r²SCAN+rVV10 gives Ta5Sb3As [Cm] a bulk modulus of 125 GPa.

DFT-r2SCAN predicts that Sc3HfN4 [Cmmm] has a highest vibration at Γ, without the longitudinal shift of 640 cm⁻¹.

r²SCAN+rVV10 gives Y4NiRh3BiTe3 [R3m] (temperature: 300) a lattice thermal conductivity along c at 300 K by the Boltzmann equation in r2SCAN of 4.01 W/(m K).

DFT-r2SCAN predicts that MgNiSi [Pnma] has a net magnetic moment of 0.00 μB/atom.

DFT-r2SCAN predicts that Y4P2S [R-3m] has a shear modulus of 39 GPa and a Young's modulus of 99 GPa.

Boltzmann equation in r²SCAN+rVV10 predicts that NaGa3SnP4 [P3m1] (temperature: 300) has a mean lattice thermal conductivity at 300 K by the Boltzmann equation in r2SCAN of 8.74 W/(m K), a lattice thermal conductivity in r2SCAN with dispersion forces at 300 K in the worst direction of 1.88 W/(m K), a ratio of the lattice thermal conductivity in r2SCAN with dispersion forces at 300 K in the best direction to that in the worst of 6.5, a mean width of the phonons, as a share of their frequency, in r2SCAN with dispersion forces at 300 K of 1.0 % and a share of the lattice thermal conductivity that is tunnelling between modes at 300 K by the Boltzmann equation in r2SCAN of 0.79 %.

Boltzmann equation in r²SCAN predicts that MnIrSi3 [Pbcn] (temperature: 300) has a mean lattice thermal conductivity at 300 K by the Boltzmann equation in r2SCAN of 4.32 W/(m K), a lattice thermal conductivity in its worst direction at 300 K by the Boltzmann equation in r2SCAN of 3.74 W/(m K), a ratio of the best direction's lattice thermal conductivity to the worst's at 300 K by the Boltzmann equation in r2SCAN of 1.45, a mean width of the phonons, as a share of their frequency, at 300 K by the Boltzmann equation in r2SCAN of 1.70 % and a share of the lattice thermal conductivity that is tunnelling between modes at 300 K by the Boltzmann equation in r2SCAN of 10.00 %.

HSEsol gives Ga3P4H3 [Cmc21] a volume of 16.7 Å³/atom.